Calculated properties

* B11 ZrAg, (110)-oriented surface, d_slab = 7.3 Å: DFT (r2SCAN) work function 4.10 eV
* Hf2Zr2N3 (space group R3m), (11-20)-oriented surface, d_slab = 6.4 Å: DFT-PBE work function 3.41 eV
* TaNbN2 (space group Pmc21), (010) surface, 17.2 Å film: rev-vdW-DF2 work function 4.24 eV
* vanadium dioxide, slab cut parallel to the (100) plane, thickness ≈ 9 Å, Se substituted for the outermost O: DFT-PBE work function 5.20 eV
* RuIr (space group P-6m2), (11-20)-oriented surface, d_slab = 6.8 Å: DFT-PBEsol work function 4.72 eV
* RuNiAl2 (space group P4/mmm), (110)-oriented surface, d_slab = 4.2 Å: DFT-PBE work function 4.77 eV
* PtPd3Ni2Si3 (space group Amm2), (010)-oriented surface, d_slab = 10.6 Å: DFT (LDA) work function 4.82 eV
* PdAgCuIn (space group P3m1), (11-20)-oriented surface, d_slab = 4.6 Å: DFT-PBE work function 4.31 eV